| Formula | Space group | Functional | Remark | Result |
|---|---|---|---|---|
| Cd7CaO8 | P-6m2, No. 187 | Meep, on r²SCAN with the gap of HSE06 | - | efficiency of one zone of a flat lens at a wavelength of 532 nm 23.3 % |
| HfSBr | R3m, No. 160 | LDA | - | magnetic moment 0.00 μB per atom |
| CdZnTe2 | I-42d | r²SCAN+rVV10 | without LO-TO splitting | top zone-centre optical mode 182 cm-1 |
| Mn3BaO6 | C2/m, No. 12 | r²SCAN | - | atomic volume 11.5 Å3/atom |